Calculated properties

When hexagonal Dy3CuSnS7 [P63, no. 173] is calculated with r²SCAN shifted to the HSE06 gap, the refractive index extrapolated to infinite wavelength is 2.60, the optical permittivity ε_opt is 6.77, the n at 589 nm is 2.78, the double refraction at long wavelengths is 0.018, the Δn at 589 nm is 0.034 and the E_onset (direct absorption, α = 1/μm) is 2.76 eV.
We ran r²SCAN shifted to the HSE06 gap on rhombohedral Li3SrNbN3 [R-3, no. 148] and found that its refractive index extrapolated to infinite wavelength is 2.35, its optical permittivity ε_opt is 5.53, its n at 589 nm is 2.50, its double refraction at long wavelengths is 0.003, its Δn at 589 nm is 0.054 and its Abbe's number is 11.
When monoclinic C5H4OS3 [P21/c, no. 14] is calculated with r²SCAN+rVV10 shifted to the HSE06 gap, the refractive index extrapolated to infinite wavelength is 1.99, the optical permittivity ε_opt is 3.97, the n at 589 nm is 2.07, the double refraction at long wavelengths is 0.428, the Δn at 589 nm is 0.481 and the Abbe's number is 17.
When CsNiF3 [R-3m] is calculated with r²SCAN+U shifted to the HSE06 gap, the refractive index extrapolated to infinite wavelength is 1.57, the optical permittivity ε_opt is 2.45, the n at 589 nm is 1.58, the double refraction at long wavelengths is 0.011, the Δn at 589 nm is 0.011 and the Abbe's number is 73. Experiment gives CsNiF3 (P63/mmc) a refractive index of 1.4784 (at 589 nm, middle principal value).
When monoclinic Rb6AuH2Cl3 [C2/m, no. 12] is calculated with r²SCAN+rVV10 shifted to the HSE06 gap, the refractive index extrapolated to infinite wavelength is 1.67, the optical permittivity ε_opt is 2.78, the n at 589 nm is 1.72, the double refraction at long wavelengths is 0.014, the Δn at 589 nm is 0.023 and the Abbe's number is 19.
When orthorhombic Ca3SnF2 [Cmcm, no. 63] is calculated with r²SCAN shifted to the HSE06 gap, the refractive index extrapolated to infinite wavelength is 3.07, the optical permittivity ε_opt is 9.43, the n at 589 nm is 5.02, the double refraction at long wavelengths is 0.469, the Δn at 589 nm is 2.132 and the E_onset (direct absorption, α = 1/μm) is 1.74 eV.
When monoclinic Na2CdIrCl8 [P2/m, no. 10] is calculated with r²SCAN+rVV10 shifted to the HSE06 gap, the refractive index extrapolated to infinite wavelength is 2.06, the optical permittivity ε_opt is 4.26, the n at 589 nm is 1.78, the double refraction at long wavelengths is 0.191, the Δn at 589 nm is 0.555 and the E_onset (direct absorption, α = 1/μm) is 1.36 eV.
When monoclinic Na2SrOsO6 [P21/c, no. 14] is calculated with r²SCAN shifted to the HSE06 gap, the refractive index extrapolated to infinite wavelength is 2.38, the optical permittivity ε_opt is 5.67, the n at 589 nm is 2.73, the double refraction at long wavelengths is 0.050, the Δn at 589 nm is 0.101 and the E_onset (direct absorption, α = 1/μm) is 2.51 eV.
When K2CePd3S6 [Fmmm] is calculated with r²SCAN+rVV10 shifted to the HSE06 gap, the refractive index extrapolated to infinite wavelength is 2.70, the optical permittivity ε_opt is 7.30, the n at 589 nm is 3.58, the double refraction at long wavelengths is 0.255, the Δn at 589 nm is 0.859 and the E_onset (direct absorption, α = 1/μm) is 1.84 eV.
We ran r²SCAN+rVV10 shifted to the HSE06 gap on monoclinic Tm(OH)2Br [P21/m, no. 11] and found that its refractive index extrapolated to infinite wavelength is 1.89, its optical permittivity ε_opt is 3.56, its n at 589 nm is 1.92, its double refraction at long wavelengths is 0.097, its Δn at 589 nm is 0.102 and its Abbe's number is 44.
We ran r²SCAN+rVV10 shifted to the HSE06 gap on C13H7CdNO5 [P-1] and found that its refractive index extrapolated to infinite wavelength is 1.87, its optical permittivity ε_opt is 3.51, its n at 589 nm is 1.94, its double refraction at long wavelengths is 0.528, its Δn at 589 nm is 0.626 and its Abbe's number is 16.
We ran r²SCAN+rVV10 shifted to the HSE06 gap on monoclinic Cs2CdPH [P21/m, no. 11] and found that its refractive index extrapolated to infinite wavelength is 2.31, its optical permittivity ε_opt is 5.33, its n at 589 nm is 2.67, its double refraction at long wavelengths is 0.368, its Δn at 589 nm is 0.684 and its E_onset (direct absorption, α = 1/μm) is 2.37 eV.